Calculated properties

When yttrium replacing magnesium (YMg) in MgO is calculated with r²SCAN with HSE06 band edges + a polaron self-interaction correction (remark: such peaks were too low in GaN; this method missed its lab check on levels), the E_em (radiative h⁺ capture, initial charge 0) is 4.85 eV.

When tin replacing carbon (SnC) in 4H-SiC (P63mc, No. 186) (Wyckoff 2b site, 4-fold coordinated by Si, mean neighbour distance 1.88 Å) is calculated with r²SCAN with HSE06 band edges (remark: such peaks were too low in GaN), the luminescence band maximum for radiative capture of an electron by the defect with charge +1 is 1.72 eV.

When boron replacing arsenic (BAs) in AlIn3As4 (P-43m, No. 215) (alloy with ordered site occupancies) is calculated with r²SCAN+rVV10 with HSE06 band edges (remark: such peaks were too low in GaN), the luminescence band maximum for radiative capture of an electron by the defect with charge -1 is 0.37 eV.

When sodium replacing silicon (NaSi) in alpha-quartz SiO2 (P3221, No. 154) is calculated with r²SCAN with HSE06 band edges (remark: such peaks were too low in GaN), the luminescence band maximum for radiative capture of an electron by the defect with charge 0 is 3.25 eV.

We ran r²SCAN+rVV10 with HSE06 band edges on strontium replacing tungsten (SrW) in 2H-WSe2 (remark: not converged with the cell's size; such peaks were too low in GaN) and found that its E_em (radiative h⁺ capture, initial charge -2) is 1.02 eV.

When tin replacing tellurium (SnTe) in α-MoTe2 is calculated with r²SCAN+rVV10 with HSE06 band edges (remark: such peaks were too low in GaN), the E_em (radiative h⁺ capture, initial charge -1) is 0.46 eV.

We ran r²SCAN+rVV10 with HSE06 band edges on niobium replacing germanium (NbGe) in α-GeTe (R3m, No. 160) (remark: a charge may not be stable; such peaks were too low in GaN; this method missed its lab check on levels) and found that its luminescence band maximum for radiative capture of an electron by the defect with charge +1 is 0.40 eV.

We ran r²SCAN with HSE06 band edges on molybdenum replacing magnesium (MoMg) in rutile MgF2 (P42/mnm, No. 136) (remark: an unsure finite-size correction; such peaks were too low in GaN) and found that its luminescence band maximum for radiative capture of an electron by the defect with charge +2 is 5.16 eV.

We ran r²SCAN with HSE06 band edges on silicon replacing oxygen (SiO) in ZrHfO4 (P21, No. 4) (ordered alloy, substitution at a 2a site surrounded by 2 zirconium, 1 hafnium and 1 oxygen atoms, on average 2.21 Å away) (remark: such peaks were too low in GaN) and found that its E_em (radiative h⁺ capture, initial charge +2) is 1.91 eV.

When antimony replacing zirconium (SbZr) in ZrO2 (P42/nmc, No. 137) is calculated with r²SCAN with HSE06 band edges (remark: such peaks were too low in GaN; this method missed its lab check on levels), the E_em (radiative h⁺ capture, initial charge -1) is 2.07 eV.

We ran r²SCAN with HSE06 band edges on the chlorine interstitial (Cl_i) in alpha-AlF3 (remark: a lower state may be missing; the guest may have taken a host atom's site; such peaks were too low in GaN) and found that its E_em (radiative h⁺ capture, initial charge -1) is 2.26 eV.

We ran r²SCAN with HSE06 band edges on titanium replacing copper (TiCu) in Cu2O (Pn-3m, No. 224) (remark: such peaks were too low in GaN; this method missed its lab check on levels) and found that its luminescence band maximum for radiative capture of an electron by the defect with charge +2 is 1.10 eV.

When the silver interstitial (Ag_i) in baddeleyite-type HfO2 is calculated with r²SCAN with HSE06 band edges (remark: a lower state may be missing; the carriers may be the host's own; such peaks were too low in GaN), the luminescence band maximum for radiative capture of an electron by the defect with charge +2 is 2.75 eV.

We ran r²SCAN with HSE06 band edges on sulfur replacing oxygen (SO) in trigonal NbLiO3 (remark: such peaks were too low in GaN) and found that its luminescence band maximum for radiative capture of an electron by the defect with charge +1 is 1.80 eV.

When titanium replacing molybdenum (TiMo) in 3R-MoS2 (R3m, No. 160) is calculated with r²SCAN+rVV10 with HSE06 band edges (remark: such peaks were too low in GaN; this method missed its lab check on levels), the E_em (radiative h⁺ capture, initial charge -2) is 0.74 eV.

When zirconium replacing boron (ZrB) in h-BN is calculated with r²SCAN+rVV10 with HSE06 band edges (remark: such peaks were too low in GaN; this method missed its lab check on levels), the E_em (radiative h⁺ capture, initial charge 0) is 3.19 eV.